Co6NbGe4Si2 (space group P-6m2); AM05; near-Fermi-level density of states (DOS, window half-width ≈ 0.4 eV): 0.747 states/eV per atom
MgZn2S3 (space group Pmn21); LDA; electron band mass: 0.19 m_0